First-principles data

According to B3LYP-D4/C-PCM, the second activated complex formed as water breaks the Ge–Si bond of GeH2(OH)-SiH3 (a cluster mimicking SiGe) with the help of H3PO4 in an aqueous medium (3 further explicit waters, etchant at 1 mol/L, direct path with no adduct; at this point: 3 H transfers) has a Ge-Si distance (bond to the leaving group) of 6.221 Å and a magnitude of the imaginary frequency of 653 cm-1.
According to B3LYP-D4/C-PCM, the first intermediate in the aqueous oxidation of the Ge-Si bond of GeH2(SiH3)-SiH3 (a cluster model of SiGe) by H2O2 (6 further explicit waters, etchant at 1 mol/L, multistep oxidation; at this point: with the bond whole) has a Ge-Si distance (bond to the leaving group) of 2.411 Å.
At the B3LYP-D4/C-PCM level, the third transition state in the aqueous oxidation of the Ge-Si bond of GeH(SiH3)(OH)-SiH3 (a cluster model of SiGe) by H2O2 with F⁻ (3 further explicit waters, etchant at 1 mol/L, its parts already together, multistep oxidation; at this point: Ge-O forms, Ge-Si breaks, O-O breaks and 2 H transfers) shows a Ge-Si distance (bond to the leaving group) of 2.767 Å, a magnitude of the imaginary frequency of 429 cm-1, a Ge-O distance (forming bond) of 2.701 Å and an angle between the forming bond and the bond to the leaving group of 37 degrees.
At the B3LYP-D4/C-PCM level, the second intermediate in the aqueous oxidation of the Ge-Si bond of Ge(SiH3)(OH)2-SiH3 (a cluster model of SiGe) by HO2⁻ (2 further explicit waters, etchant at 1 mol/L, multistep oxidation; at this point: with the bond broken and nothing in its place) shows a Ge-Si distance (bond to the leaving group) of 4.273 Å.